DFT results

Q: What does DFT (r2SCAN) give for Ba2Pb3SrB2N6 (space group I4mm, no. 107)?
A: The onset of strong absorption (10 per μm) is 2.006 eV, the reflectance at 589 nm is 30.45 %, the refractive index at 589 nm is 3.376, the extinction coefficient at 589 nm is 0.515, the refractive index at 193 nm is 1.466 and the extinction coefficient at 193 nm is 1.158.

Q: What does DFT (PBEsol) give for Al3RhIr2Hf3 (space group P-62m, no. 189)?
A: The bulk modulus is 179 GPa.